| Formula | System | Functional | Remark | Result |
|---|---|---|---|---|
| amorphous In-Ga oxide (In:Ga = 3:1) | O atom (bonded to 2 In and 1 Ga at 1.82 to 2.28 Å), defect-free, quenched sample 3 | LAK on r2SCAN geometries | such values missed their lab check; a learned potential made the glass | ¹⁷O C_Q 1.48 MHz |
| a free-standing (111) film of 5 cation layers cut from polar orthorhombic (Pca21) ZrO2 | polar axis c, with 1 NH3 taken up on each face per 46 Å² cell | r2SCAN+rVV10 | not checked against measurements | deviation of the cation interplanar spacing d_1,2 from its bulk value (planes indexed from the surface with positive polarization charge) -1.3 %; deviation of the cation interplanar spacing d_2,3 from its bulk value (planes indexed from the surface with positive polarization charge) 0.7 %; deviation of the cation interplanar spacing d_3,4 from its bulk value (planes indexed from the surface with positive polarization charge) 0.7 %; deviation of the cation interplanar spacing d_4,5 from its bulk value (planes indexed from the surface with positive polarization charge) 0.3 % |
| Al₂O₃/Al₀.₂₅Ga₀.₇₅N(0001) interface | O atom (bonded to 1 Al at 1.87 Å and 2 Ga at 1.96 to 2.01 Å; 0.1 Å from the defect's centre; 1.5 Å into the Al0.25Ga0.75N from the interface at the Ga face (0001) of Al0.25Ga0.75N) at an N vacancy (charge +1; 1.5 Å into the Al0.25Ga0.75N from the interface at the Ga face (0001) of Al0.25Ga0.75N) in a stack | r2SCAN ΔSCF on HSE06 geometries | atoms' shifts narrowly missed their lab check; one small model of the interface; the glass has partly ordered; includes a wider rearrangement of the stack; atoms move off their sites | O 1s binding energy shift with respect to the same atom without the defect 0.40 eV |
| acetylacetone (enol) adsorbed on bare α-MoO3(010) | molecular adsorption, coverage 0.77 nm⁻² | ωB97M-V//r2SCAN+rVV10 | - | E_ads (negative for stable adsorption) -0.46 eV |
| cyclo[CCCHCHCH]* → CHCHCHCC* on Mo(111) | - | optB88-vdW//rev-vdW-DF2 | the same calculation in rev-vdW-DF2 missed its lab check | transition-state energy relative to the adsorbed reactant 0.94 eV |
| the first transition state in the aqueous cleavage of the Si-O bond of Si(CH3)2(OH)-OH (a cluster model of a low-k organosilicate) by HF | 3 further explicit waters, etchant at 1 mol/L, associative path; at this point: Si-F forms and 3 H transfers | B3LYP-D4/C-PCM | - | Si–O distance to the leaving group 1.748 Å; imaginary frequency magnitude 542 1/cm; forming Si–F bond distance 1.989 Å; ∠(incoming group···central atom–leaving group) 172 deg |
| O/Ir(111) adlayer system with atomic O | supercell area of 1.03 nm² | optB88-vdW//rev-vdW-DF2 | - | adlayer formation energy per adsorbate at 1.0/nm², with gas-phase O₂ as the reference state -1.99 eV; adlayer formation energy per adsorbate at 3.9/nm², with gas-phase O₂ as the reference state -1.91 eV; adlayer formation energy per adsorbate at 5.8/nm², with gas-phase O₂ as the reference state -1.83 eV; adlayer formation energy per adsorbate at 7.8/nm², with gas-phase O₂ as the reference state -1.77 eV; adlayer formation energy per adsorbate at 9.7/nm², with gas-phase O₂ as the reference state -1.61 eV; adlayer formation energy per adsorbate at 11.6/nm², with gas-phase O₂ as the reference state -1.46 eV |
| unsupported 6-cation-layer (001) slab cleaved from ferroelectric o-HfO₂ (Pca21) | c as the polar axis, (1×2) cell, adsorbates: 2 OH⁻ (positive face) and 2 H⁺ (negative face), defects per 52 Å² cell: 1 Ca_Hf and 1 V_O, dopant site: outermost cation layer at the positive polar face | PBEsol on r2SCAN+rVV10 geometries | not checked against measurements; sensitive to the arrangement of H | doping-induced change in the vacuum level difference (positive polar surface minus negative polar surface) 0.76 eV |